DFT results

r2SCAN run on CuIrMo6 (No. 200), neutral Ir vacancy (V_Ir), simulation box of 32 atoms finished: density of states N(E) averaged over approximately E_F ± 0.4 eV = 0.896 states/eV per atom
WC run on L12 AgCu3 (Pm-3m) finished: density of states N(E) averaged over approximately E_F ± 0.4 eV = 0.309 states/eV per atom
PBEsol run on Heusler Co2FeGe, Pt on the Ge site (Pt_Ge), 25% Pt doping finished: density of states N(E) averaged over approximately E_F ± 0.4 eV = 0.761 states/eV per atom, spin polarization near the Fermi level = -39.70 %, total spin magnetic moment of the cell = 21 μ_B, maximum local spin moment = 2.833 μ_B
PBEsol run on Zn3Mg4 (No. 176) finished: density of states N(E) averaged over approximately E_F ± 0.4 eV = 0.315 states/eV per atom
r2SCAN run on Hf5Te4 (No. 87) finished: density of states N(E) averaged over approximately E_F ± 0.4 eV = 0.551 states/eV per atom
mBEEF run on Co4Ir2TaTi (No. 25) finished: density of states N(E) averaged over approximately E_F ± 0.4 eV = 0.763 states/eV per atom
HISS run on CoRh4V4 (No. 139), Au on the Rh site (Au_Rh), 1-in-12 replacement finished: density of states N(E) averaged over approximately E_F ± 0.4 eV = 0.458 states/eV per atom
r2SCAN run on Rh7Mg4As6 (No. 229), neutral Rh vacancy (V_Rh) (4-fold site), simulation box of 34 atoms finished: density of states N(E) averaged over approximately E_F ± 0.4 eV = 0.342 states/eV per atom